DFT results

BaPbZr2O6 (P4/mmm), -3% uniaxial strain along [110] by DFT-PBE => mean electron mass 0.46 m_e
ZnGaAlO4 (R3m, No. 160), +2.25% shear strain between [11-20] and [1-100] by DFT (LDA) (remark: doubtful) => hole mass (harmonic mean over directions) 1.247 m_e
CuSbF2Br2 (Pmn21), on the lattice of CuSbF2Cl2 by PBEsol0 => calculated band gap 2.94 eV
HfNb2TiC4 (C2/m, No. 12), +2.4% biaxial strain in the (001) plane, other dimensions held by MACE-MPA-0 (machine-learned potential) => energy relative to the unstrained cell 27.65 meV/atom, mean in-plane stress, positive in tension 15.32 GPa
In2AlGaO6 (Cm, No. 8), +3% biaxial strain in the (100) plane by DFT-PBEsol => lattice constant a 11.82 Å, lattice constant b 3.263 Å, lattice constant c 6.144 Å, density 5.984 g/cm³, mean distance to the nearest neighbour 1.928 Å, shortest distance from Ga to its first shell of neighbours 1.868 Å
ScAl3N4 (Pm-3m, No. 221), at 4 GPa by DFT-PBE (remark: without LO-TO splitting) => top optical phonon 704 cm-1
Fe3Pt3Pd2Ni4 (Pmm2, No. 25) by EAM (force field) => bulk modulus 179 GPa
KLiTa2O6 (R3), +3% uniaxial strain along [0001], other dimensions held by DFT-PBEsol => hole mass (harmonic mean over directions) 1.704 m_e, energy relative to the unstrained cell 6.622 meV/atom, uniaxial stress, positive in tension 5.907 GPa
VSn2S6, isolated sheet by DFT-PBE (remark: doubtful) => work function 5.86 eV
TiNbO4 (I-4m2) by LAK => net moment 0.14 μB/atom
zirconium(IV) telluride (ZrTe2), isolated sheet by DFT-PBEsol => lattice constant a 3.883 Å, mean distance to the nearest neighbour 2.881 Å, height between the outermost atoms 3.619 Å
ScNbCl8 (P2, No. 3) by SevenNet-l3i5+D3(BJ) (machine-learned potential) (remark: without LO-TO splitting) => top optical phonon 406 cm-1
thortveitite-type indium digermanate, at 5 GPa by revPBE+D3(BJ) => calculated smallest direct gap 2.110 eV; vs experimental value: In2Ge2O7 (C2/m) at ambient pressure: band gap 4.43 eV
zinc dichloride (ZnCl2) (R-3m, No. 166) by DFT (LDA) (remark: doubtful) => hole mass (harmonic mean over directions) 1.670 m_e
antimony tritelluride (Sb2Te3), isolated sheet by DFT-HSE06 => calculated smallest direct gap 1.146 eV
Pb2InNbO6 (Amm2), -1% biaxial strain in the (100) plane by DFT (LDA) => calculated band gap 2.63 eV